formula & symmetry & case & theory & electron affinity [eV] \\
\hline
Ba3SrBiO6 (10-11) surface & R-3 & a half-occupied layer of Bi termination above O and BaO, from the bulk band edges & HSE06 hybrid DFT & 1.9 \\
tungsten(VI) oxide (010) surface & P21/c & W termination above O, from the bulk band edges & HSE06 hybrid DFT & 6.4 \\
Ag3Sn2Ge3P6 (211) surface & I-43m & Ag termination above 2 Sn, P, 2 P and Ge2P4, from the bulk band edges & r2SCAN meta-GGA & 4.8 \\
Cu2InAlS4 (110) surface & I-4 & CuInS2 termination above S, from the bulk band edges & HSE06 hybrid DFT & 4.0 \\